First-principles data

1. Sr₂Co₂CP₂ (C2/m): r2SCAN product of resistivity and electron mean free path along the least favourable axis 56.1 ×10⁻¹⁶ Ω m²
2. Y2Rh5Ge2Bi (P4/mbm): r2SCAN partial DOS of Y 4d states at E_F per eV and Y atom 0.49, partial DOS of Rh 4d states at E_F per eV and Rh atom 0.66, partial DOS of Ge 4s states at E_F per eV and Ge atom 0.058, partial DOS of Ge 4p states at E_F per eV and Ge atom 0.23, partial DOS of Bi 6s states at E_F per eV and Bi atom 0.14, partial DOS of Bi 6p states at E_F per eV and Bi atom 0.44
3. titanium palladium phosphide (TiPdP) (Pnma): r2SCAN net spin moment 0.27 μB/atom
4. Au2PdSn (P4/mmm): r2SCAN Sn 5p electron count per atom (filled states) 2.8, centroid of the occupied Sn 5p PDOS (E_F = 0) -4.28 eV
5. Ba2MnV2O8(OH) (P21/m): r2SCAN+U shifted to the HSE06 gap calculated absorption onset relative to the band gap 0.60 eV, optical absorption edge at 10 μm⁻¹ (direct transitions only) 4.80 eV, coefficient of direct absorption for 589 nm light 0.00 per μm, theoretical maximum power conversion efficiency of a 0.5 μm thick solar cell from direct absorption 1.7 %
6. Fe3InGe2 (P6/mmm): r2SCAN bare intraband plasma frequency ħω_p 2.31 eV, minimum Drude plasma frequency over polarization directions 2.17 eV, lowest plasmon excitation energy 15.98 eV, solar absorptance α_s (opaque) 46 %, visible light transmittance of a 10 nm film 20 %, width of the energy range where the principal components of Re ε differ in sign 0.00 eV
7. intermetallic ScHf₂Ir₄Zn (R-3m): r2SCAN magnitude of m_s(Ir) with SOC 0.17 μ_B, net spin magnetisation including spin-orbit coupling 0.60 μB per formula unit
8. cesium sodium platinum chloride (CsNaPtCl₆) (P312): r2SCAN+rVV10 average volume per atom 32.2 A^3/atom
9. Ag₂GeS₃ (Cmc2₁): r2SCAN hole eff. mass (a direction) 0.66 m0, effective hole mass along the crystallographic c axis 1.5 m0, hole effective mass along the b axis 2.4 m0
10. intermetallic Sr₂NiZn₇ (P-4m2): r2SCAN real part ε_1 of the complex permittivity for 633 nm light -13, ε″(633 nm) 14
11. titanium copper gallium carbide (Ti₄CuGaC₂) (P-6m2): r2SCAN optical reflectivity R at 450 nm 46 %, optical reflectivity R at 550 nm 46 %, optical reflectivity R at 633 nm 43 %, optical reflectivity R at 650 nm 44 %
12. intermetallic SmCuCd (P-62m): r2SCAN imaginary dielectric function ε_2 (interband only) at 0.5 eV 76, imaginary dielectric function ε_2 (interband only) at 0.75 eV 50, imaginary dielectric function ε_2 (interband only) at 1 eV 31, imaginary dielectric function ε_2 (interband only) at 1.25 eV 21, imaginary dielectric function ε_2 (interband only) at 1.5 eV 14, imaginary dielectric function ε_2 (interband only) at 2 eV 18
13. intermetallic Hf₂Ni₂Pt (P4/mbm): r2SCAN optical reflectivity R at 450 nm 43 %, optical reflectivity R at 550 nm 50 %, optical reflectivity R at 633 nm 56 %, optical reflectivity R at 650 nm 56 %
14. strontium lanthanum titanium oxide (Sr₄LaTi₅O₁₅) (C2/m): r2SCAN+U DOS at the Fermi level 0.15 per eV per atom
15. intermetallic Ba₃Sr₆In (P2₁/m): r2SCAN mean Bader effective charge Q_B of Ba 0.00 e, mean Bader effective charge Q_B of Sr 0.40 e, mean Bader effective charge Q_B of In -2.35 e
16. struvite-type RbMgAsO₄·6H₂O: r2SCAN+rVV10 As 4p electron count per atom (filled states) 1.2, occupied As 4p band center relative to the valence band maximum -3.64 eV, O 2p electron count per atom (filled states) 5.1, occupied O 2p band center relative to the valence band maximum -2.61 eV